Relaxed structures from a DFT study of Co(acac)2 adsorbed on Si-terminated CoSi2(111) precovered with 6.1 Co per nm²

They can include metastable forms and reference structures, such as a clean host or a free molecule. Learned potentials proposed many of the starting structures, and made any amorphous part.

A slab (C10Co58H14O4Si96, net moment 0.2 μB), relaxed in rev-vdW-DF2 with the first 72 atoms held:
182
Lattice="13.1029 0 0 -6.5515 11.3475 0 0 0 30" pbc="T T F"
Si 4.368 0 6
Si 10.919 0 6
Si 1.092 1.891 6
Si 7.643 1.891 6
Si -2.184 3.783 6
Si 4.368 3.783 6
Si 1.092 5.674 6
Si 7.643 5.674 6
Si -2.184 7.565 6
Si 4.368 7.565 6
Si -5.46 9.456 6
Si 1.092 9.456 6
Co 2.184 0 6.772
Co 8.735 0 6.772
Co -1.092 1.891 6.772
Co 5.46 1.891 6.772
Co 2.184 3.783 6.772
Co 8.735 3.783 6.772
Co -1.092 5.674 6.772
Co 5.459 5.674 6.772
Co -4.368 7.565 6.772
Co 2.184 7.565 6.772
Co -1.092 9.456 6.772
Co 5.459 9.456 6.772
Si 0 0 7.544
Si 6.551 0 7.544
Si 3.276 1.891 7.544
Si 9.827 1.891 7.544
Si 0 3.783 7.544
Si 6.551 3.783 7.544
Si -3.276 5.674 7.544
Si 3.276 5.674 7.544
Si 0 7.565 7.544
Si 6.551 7.565 7.544
Si -3.276 9.456 7.544
Si 3.276 9.456 7.544
Si 2.184 0 9.088
Si 8.735 0 9.088
Si -1.092 1.891 9.088
Si 5.46 1.891 9.088
Si 2.184 3.783 9.088
Si 8.735 3.783 9.088
Si -1.092 5.674 9.088
Si 5.459 5.674 9.088
Si -4.368 7.565 9.088
Si 2.184 7.565 9.088
Si -1.092 9.456 9.088
Si 5.459 9.456 9.088
Co 0 0 9.861
Co 6.551 0 9.861
Co 3.276 1.891 9.861
Co 9.827 1.891 9.861
Co 0 3.783 9.861
Co 6.551 3.783 9.861
Co -3.276 5.674 9.861
Co 3.276 5.674 9.861
Co 0 7.565 9.861
Co 6.551 7.565 9.861
Co -3.276 9.456 9.861
Co 3.276 9.456 9.861
Si 4.368 0 10.633
Si 10.919 0 10.633
Si 1.092 1.891 10.633
Si 7.643 1.891 10.633
Si -2.184 3.783 10.633
Si 4.368 3.783 10.633
Si 1.092 5.674 10.633
Si 7.643 5.674 10.633
Si -2.184 7.565 10.633
Si 4.368 7.565 10.633
Si -5.46 9.456 10.633
Si 1.092 9.456 10.633
Si 3.271 1.865 12.181
Si 9.822 1.888 12.179
Si -0.021 3.765 12.181
Si 6.552 3.766 12.165
Si 9.83 5.649 12.181
Si 3.269 5.661 12.174
Si 6.539 7.544 12.183
Si -0.014 7.557 12.165
Si -3.275 9.45 12.179
Si 3.264 9.435 12.183
Si -0.023 11.337 12.181
Si 6.542 11.331 12.17
Co 1.081 1.871 12.944
Co 7.632 1.889 12.945
Co 4.381 3.765 12.928
Co 7.644 5.644 12.947
Co 1.071 5.677 12.928
Co -2.18 7.554 12.945
Co 1.067 9.441 12.947
Co 7.641 9.447 12.936
Co 4.361 11.341 12.937
Co 10.913 3.767 12.986
Co 4.357 7.546 12.966
Co -2.194 11.335 12.986
Si 2.179 3.774 13.693
Si 5.454 5.671 13.749
Si 2.185 7.559 13.749
Si 8.73 7.559 13.725
Si 5.453 9.444 13.723
Si 2.182 11.34 13.726
Si 5.451 1.865 13.77
Si 12.003 1.884 13.769
Si 8.751 3.764 13.781
Si -1.11 5.652 13.77
Si -1.115 9.46 13.781
Si -4.369 11.337 13.769
Si 1.094 1.895 15.197
Si 7.648 1.852 15.178
Si 4.345 3.759 15.152
Si 1.084 5.642 15.152
Si 7.657 5.665 15.177
Si -2.219 7.549 15.178
Si 7.657 9.428 15.196
Si 1.079 9.463 15.176
Si 4.337 11.344 15.197
Si 10.91 3.749 15.308
Si 4.357 7.545 15.266
Si -2.208 11.323 15.307
Co 2.181 3.778 15.972
Co 8.714 7.565 16.033
Co 5.47 9.473 16.025
Co 2.196 11.328 16.034
Co 12.02 1.827 16.116
Co 5.454 1.865 16.118
Co 8.736 3.753 16.134
Co 5.45 5.647 16.089
Co -1.111 5.655 16.117
Co 2.167 7.543 16.089
Co -1.116 9.442 16.134
Co -4.427 11.323 16.115
Si 6.506 7.546 16.711
Si 3.284 9.407 16.71
Si 3.284 1.837 16.806
Si -0.051 3.762 16.806
Si 9.877 1.875 16.908
Si 9.832 5.622 16.877
Si 3.304 5.722 16.875
Si -3.313 9.491 16.907
Si -0.047 11.326 16.877
Si 6.533 3.756 17.197
Si -0.012 7.536 17.195
Si 0.041 0.068 17.278
Co 7.673 1.837 17.399
Co 4.306 3.78 17.366
Co 1.121 5.619 17.366
Co 7.644 5.683 17.405
Co -2.243 7.564 17.398
Co 1.102 9.462 17.403
Co 1.161 2.011 17.528
Co 7.568 9.387 17.548
Co 4.347 11.244 17.549
H 7.528 6.526 19.291
H 1.93 9.718 19.312
O 6.877 9.053 19.52
O 4.434 10.44 19.522
Co 6.277 10.842 19.522
C 1.264 2.204 19.643
H 4.034 0.297 19.656
H 1.802 3.15 19.741
H -1.79 3.607 19.651
C 2.024 1.017 19.884
H 3.92 2.07 19.907
C -0.144 2.248 19.886
H -0.209 4.417 19.907
C 6.122 8.043 19.875
C 3.954 9.274 19.875
O 12.22 1.209 19.959
C 4.733 8.119 20.02
O -5.042 11.197 19.956
C 3.494 1.097 20.185
C -0.828 3.553 20.184
C 6.872 6.785 20.165
C 2.491 9.27 20.173
H 4.217 7.21 20.331
H 6.21 5.94 20.383
H 2.104 8.264 20.37
H 7.573 6.948 21
H 2.28 9.935 21.026
H 3.641 0.938 21.267
H -1.044 3.599 21.265

A slab (C10Co58H14O4Si96), relaxed in rev-vdW-DF2 with the first 72 atoms held:
182
Lattice="13.1029 0 0 -6.5515 11.3475 0 0 0 30" pbc="T T F"
Si 4.368 0 6
Si 10.919 0 6
Si 1.092 1.891 6
Si 7.643 1.891 6
Si -2.184 3.783 6
Si 4.368 3.783 6
Si 1.092 5.674 6
Si 7.643 5.674 6
Si -2.184 7.565 6
Si 4.368 7.565 6
Si -5.46 9.456 6
Si 1.092 9.456 6
Co 2.184 0 6.772
Co 8.735 0 6.772
Co -1.092 1.891 6.772
Co 5.46 1.891 6.772
Co 2.184 3.783 6.772
Co 8.735 3.783 6.772
Co -1.092 5.674 6.772
Co 5.459 5.674 6.772
Co -4.368 7.565 6.772
Co 2.184 7.565 6.772
Co -1.092 9.456 6.772
Co 5.459 9.456 6.772
Si 0 0 7.544
Si 6.551 0 7.544
Si 3.276 1.891 7.544
Si 9.827 1.891 7.544
Si 0 3.783 7.544
Si 6.551 3.783 7.544
Si -3.276 5.674 7.544
Si 3.276 5.674 7.544
Si 0 7.565 7.544
Si 6.551 7.565 7.544
Si -3.276 9.456 7.544
Si 3.276 9.456 7.544
Si 2.184 0 9.088
Si 8.735 0 9.088
Si -1.092 1.891 9.088
Si 5.46 1.891 9.088
Si 2.184 3.783 9.088
Si 8.735 3.783 9.088
Si -1.092 5.674 9.088
Si 5.459 5.674 9.088
Si -4.368 7.565 9.088
Si 2.184 7.565 9.088
Si -1.092 9.456 9.088
Si 5.459 9.456 9.088
Co 0 0 9.861
Co 6.551 0 9.861
Co 3.276 1.891 9.861
Co 9.827 1.891 9.861
Co 0 3.783 9.861
Co 6.551 3.783 9.861
Co -3.276 5.674 9.861
Co 3.276 5.674 9.861
Co 0 7.565 9.861
Co 6.551 7.565 9.861
Co -3.276 9.456 9.861
Co 3.276 9.456 9.861
Si 4.368 0 10.633
Si 10.919 0 10.633
Si 1.092 1.891 10.633
Si 7.643 1.891 10.633
Si -2.184 3.783 10.633
Si 4.368 3.783 10.633
Si 1.092 5.674 10.633
Si 7.643 5.674 10.633
Si -2.184 7.565 10.633
Si 4.368 7.565 10.633
Si -5.46 9.456 10.633
Si 1.092 9.456 10.633
Si 3.267 1.858 12.178
Si 9.829 1.892 12.178
Si -0.023 3.771 12.182
Si 6.55 3.771 12.169
Si 3.264 5.67 12.181
Si 9.828 5.651 12.181
Si 6.535 7.548 12.183
Si -0.008 7.554 12.169
Si -3.278 9.438 12.177
Si 3.272 9.442 12.18
Si -0.011 11.334 12.178
Si 6.542 11.331 12.166
Co 1.071 1.868 12.941
Co 7.643 1.892 12.939
Co 4.369 3.762 12.914
Co 1.069 5.677 12.947
Co 7.641 5.654 12.95
Co -2.178 7.549 12.948
Co 1.081 9.44 12.946
Co 7.633 9.447 12.935
Co 4.372 11.344 12.943
Co 10.908 3.775 12.991
Co 4.358 7.561 12.971
Co -2.187 11.319 12.969
Si 5.448 1.867 13.735
Si 2.175 3.776 13.686
Si 5.449 5.67 13.726
Si 8.73 7.548 13.729
Si -4.364 11.342 13.746
Si 2.184 11.341 13.726
Si 11.999 1.902 13.777
Si 8.744 3.781 13.786
Si -1.101 5.65 13.79
Si 2.188 7.553 13.763
Si -1.099 9.449 13.772
Si 5.445 9.443 13.755
Si 4.363 3.763 15.147
Si 10.893 0 15.176
Si 1.071 1.893 15.197
Si 7.647 1.854 15.164
Si 1.088 5.667 15.213
Si 7.651 5.668 15.217
Si -2.219 7.533 15.179
Si 7.64 9.423 15.156
Si 1.103 9.463 15.178
Si 10.909 3.786 15.318
Si 4.359 7.56 15.284
Si -2.189 11.302 15.275
Co 2.194 3.78 15.961
Co 5.453 5.611 16.039
Co 8.714 7.537 16.04
Co 2.178 11.338 16.035
Co -1.078 1.893 16.125
Co 5.437 1.868 16.061
Co 8.721 3.801 16.142
Co -1.067 5.662 16.145
Co 2.169 7.533 16.104
Co -1.107 9.434 16.121
Co 5.444 9.45 16.098
Co -4.404 11.335 16.077
Si 3.27 1.831 16.663
Si 0.001 3.777 16.805
Si 3.32 5.683 16.777
Si 6.499 7.542 16.754
Si 9.843 1.925 16.887
Si 9.801 5.636 16.937
Si 3.29 9.397 16.878
Si -3.272 9.487 16.882
Si -0.063 11.336 16.866
Si 6.533 3.795 17.089
Si 0.032 0.069 17.226
Si 0.033 7.494 17.216
Co 7.63 1.873 17.37
Co -2.211 7.56 17.389
Co 7.632 9.437 17.364
Co 1.088 9.46 17.392
Co 4.351 11.335 17.389
Co 4.295 3.733 17.47
Co 1.198 1.999 17.572
Co 1.182 5.566 17.612
Co 7.568 5.734 17.598
O 3.558 3.058 19.129
C 2.369 2.366 19.289
C 1.134 3.066 19.355
C 0.997 4.551 19.356
O 2.089 5.361 19.355
Co 3.939 4.85 19.52
H 3.335 0.453 19.57
C 6.878 6.123 19.681
O 4.517 6.611 19.712
H 6.916 8.808 19.67
H 5.137 9.062 19.669
C 5.732 6.995 19.769
H 0.329 2.561 19.903
H -1.103 4.624 19.863
H 7.841 6.587 19.917
C 6.721 4.755 20.044
C 2.591 1.09 20.07
H 7.85 2.93 20.117
O 5.58 4.171 20.076
H -0.23 6.163 20.114
C 5.952 8.449 20.074
H 1.659 0.521 20.177
C -0.153 5.071 20.193
H 8.845 4.41 20.288
C 7.885 3.943 20.544
H 2.981 1.347 21.071
H 5.98 8.574 21.171
H 0.013 4.801 21.253
H 7.806 3.847 21.639
